DFT results

Crystal	Symmetry	Case	Method	Result
Zr2GeSiO8	P-4m2, no. 115	-	PBEsol	mean electron mass 0.76 electron masses
InPO3	R3m	-0.75% uniaxial strain along [11-20]	rev-vdW-DF2	energy relative to the unstrained cell 0.327 meV/atom; uniaxial stress, positive in tension -0.907 GPa